DFT results

We ran optB88-vdW on the magnesium cadmium hafnium oxide Mg₃Cd₃HfO₈ (space group C2/m) and found that its energy of mixing ΔE_mix (reference states: Mg₆HfO₈ and Cd₆HfO₈, both in space group Fm3̄m) is 75.81 meV per atom.